| compound | system | method | remark | one third of the trace of the 69Ga hyperfine tensor A, atom with the most spin, charge state +3 [MHz] |
|---|---|---|---|---|
| complex of one oxygen vacancy and 2 hydrogen atoms near the interface of amorphous SiO2 with the β-Ga2O3(-201) substrate | 1.0 Å into the β-Ga2O3 from interface 1 | DFT-HSE06 | one site in one model; the passivant doesn't stay bonded at the defect; this method missed its lab check | 1633.1 |